Q: What does HSE12s give for Pb substituting for Mo (site 1 of 4) in TaMo3 (P4/mmm) (1 in 24)?
A: The density of states within about 0.4 eV of the Fermi energy is 0.431 states/eV per atom.